Calculated properties

With r2SCAN+rVV10, we obtain for Si(100)-(2×1), with one OH and one H on each dimer, and every OH on the same side of the row (remark: a thin slab's edges, which may be those of its other face) a valence band maximum relative to the vacuum level of -4.86 eV and a conduction band minimum relative to the vacuum level of -3.55 eV.